| formula | space group | functional | result |
|---|---|---|---|
| La₈Co₂Ir | C2/m, #12 | r²SCAN | magnitude of the spin contribution to the cobalt magnetic moment in the presence of SOC 0.37 Bohr magnetons |
| KV5Te8 | C2/m | r2SCAN+rVV10 | magnitude of the spin contribution to the vanadium magnetic moment in the presence of SOC 2.07 Bohr magnetons; magnitude of the spin contribution to the tellurium magnetic moment in the presence of SOC 0.14 Bohr magnetons; total spin magnetic moment with spin-orbit coupling 10.23 μB per formula unit |
| Tl₃InNp₂Se₆ | C2/m, #12 | r2SCAN+rVV10 | magnitude of the spin contribution to the neptunium magnetic moment in the presence of SOC 3.54 Bohr magnetons; total spin magnetic moment with spin-orbit coupling 7.75 μB per formula unit |
| RbTlV2Cl8 | R-3 | r2SCAN+U+rVV10 | magnitude of the spin contribution to the vanadium magnetic moment in the presence of SOC 1.66 Bohr magnetons; total spin magnetic moment with spin-orbit coupling 4.00 μB per formula unit |
| ordered Na₀.₅Li₀.₅PuBr₄ | P2/m, #10 | r2SCAN+rVV10 | magnitude of the spin contribution to the plutonium magnetic moment in the presence of SOC 4.61 Bohr magnetons |
| CrTa2Te2Se4 | Pc | r2SCAN+rVV10 | magnitude of the spin contribution to the chromium magnetic moment in the presence of SOC 2.83 Bohr magnetons; magnitude of the spin contribution to the tantalum magnetic moment in the presence of SOC 0.37 Bohr magnetons |
| NaUF₅ | P2₁/c, #14 | r2SCAN+U | magnitude of the spin contribution to the uranium magnetic moment in the presence of SOC 1.52 Bohr magnetons; total spin magnetic moment with spin-orbit coupling 1.88 μB per formula unit |
| Cs2Na2USe4 | C2/m | r2SCAN+rVV10 | magnitude of the spin contribution to the uranium magnetic moment in the presence of SOC 1.88 Bohr magnetons |
| Fr2WF7 | C2/c | r2SCAN+U | magnitude of the spin contribution to the tungsten magnetic moment in the presence of SOC 0.46 Bohr magnetons; total spin magnetic moment with spin-orbit coupling 0.98 μB per formula unit |
| LiCeSn₂Br₈ | P2/m, #10 | r2SCAN+U | magnitude of the spin contribution to the cerium magnetic moment in the presence of SOC 1.00 Bohr magnetons; total spin magnetic moment with spin-orbit coupling 0.99 μB per formula unit |
| TiTa₂Nb | Fm-3m, #225 | r²SCAN | magnitude of the spin contribution to the titanium magnetic moment in the presence of SOC 0.73 Bohr magnetons; magnitude of the spin contribution to the tantalum magnetic moment in the presence of SOC 0.17 Bohr magnetons; magnitude of the spin contribution to the niobium magnetic moment in the presence of SOC 0.20 Bohr magnetons; total spin magnetic moment with spin-orbit coupling 1.24 μB per formula unit |
| Na₂BaNp₂O₇ | I4/mmm, #139 | r2SCAN+U | magnitude of the spin contribution to the neptunium magnetic moment in the presence of SOC 1.64 Bohr magnetons |
| TlPaCl₅ | C2/c, #15 | r2SCAN+rVV10 | magnitude of the spin contribution to the protactinium magnetic moment in the presence of SOC 0.84 Bohr magnetons |
| K2PuCl6 | P-1 | r2SCAN+rVV10 | magnitude of the spin contribution to the plutonium magnetic moment in the presence of SOC 3.66 Bohr magnetons; total spin magnetic moment with spin-orbit coupling 3.85 μB per formula unit |
| TiTa3Nb4 | P4/mmm | r²SCAN | magnitude of the spin contribution to the titanium magnetic moment in the presence of SOC 0.57 Bohr magnetons; total spin magnetic moment with spin-orbit coupling 1.16 μB per formula unit |
| Ce₂Pt₄BeSi₃ | P-4m2, #115 | r²SCAN | magnitude of the spin contribution to the cerium magnetic moment in the presence of SOC 0.81 Bohr magnetons |
| PuIn3 | Pm-3m | r²SCAN | magnitude of the spin contribution to the plutonium magnetic moment in the presence of SOC 5.03 Bohr magnetons |
| K₂Pu₃O₈(SeO₃)₂ | P-1, #2 | r²SCAN | magnitude of the spin contribution to the plutonium magnetic moment in the presence of SOC 1.54 Bohr magnetons; total spin magnetic moment with spin-orbit coupling 5.59 μB per formula unit |
| dipotassium hexafluororhenate | P-3m1, #164 | r²SCAN | magnitude of the spin contribution to the rhenium magnetic moment in the presence of SOC 1.44 Bohr magnetons |
| Ni2Pd5Au2 | P-1 | r²SCAN | magnitude of the spin contribution to the nickel magnetic moment in the presence of SOC 1.12 Bohr magnetons; magnitude of the spin contribution to the palladium magnetic moment in the presence of SOC 0.18 Bohr magnetons; total spin magnetic moment with spin-orbit coupling 2.99 μB per formula unit |
| Cm4NiRh3 | Pmm2 | r²SCAN | absolute local spin moment on curium including SOC 6.59 Bohr magnetons |
| TiFeRhSn | F-43m | r²SCAN | magnitude of the spin contribution to the iron magnetic moment in the presence of SOC 2.20 Bohr magnetons |
| TaMnRu2 | P4/mmm | r²SCAN | magnitude of the spin contribution to the manganese magnetic moment in the presence of SOC 3.88 Bohr magnetons |
| VPdPt | Cmcm, #63 | r²SCAN | magnitude of the spin contribution to the vanadium magnetic moment in the presence of SOC 1.34 Bohr magnetons |
| HgCoPu₂O₈ | Cmmm, #65 | r2SCAN+U | magnitude of the spin contribution to the cobalt magnetic moment in the presence of SOC 2.51 Bohr magnetons; magnitude of the spin contribution to the plutonium magnetic moment in the presence of SOC 1.76 Bohr magnetons |
| Na₃Y₂PuSe₆ | C2/m, #12 | r2SCAN+rVV10 | magnitude of the spin contribution to the plutonium magnetic moment in the presence of SOC 4.64 Bohr magnetons |
| CsTlPu2Cl8 | P2/m | r2SCAN+U | magnitude of the spin contribution to the plutonium magnetic moment in the presence of SOC 4.53 Bohr magnetons |
| Ba₃Th₂NpN₆ | C2/m, #12 | r²SCAN | magnitude of the spin contribution to the neptunium magnetic moment in the presence of SOC 1.73 Bohr magnetons |
| Ba₃Bi₂FeO₉ | P-3m1, #164 | r2SCAN+U | magnitude of the spin contribution to the iron magnetic moment in the presence of SOC 3.90 Bohr magnetons |
| CrNi₂Pt₈ | C2/m, #12 | r²SCAN | magnitude of the spin contribution to the chromium magnetic moment in the presence of SOC 3.09 Bohr magnetons; magnitude of the spin contribution to the nickel magnetic moment in the presence of SOC 0.96 Bohr magnetons; magnitude of the spin contribution to the platinum magnetic moment in the presence of SOC 0.19 Bohr magnetons; total spin magnetic moment with spin-orbit coupling 0.02 μB per formula unit |
| Ra₃Fe₂O₆ | I4/mmm, #139 | r2SCAN+U | magnitude of the spin contribution to the iron magnetic moment in the presence of SOC 3.71 Bohr magnetons |
| RbPb₂UBr₈ | P2/m, #10 | r2SCAN+U | magnitude of the spin contribution to the uranium magnetic moment in the presence of SOC 2.64 Bohr magnetons; total spin magnetic moment with spin-orbit coupling 2.88 μB per formula unit |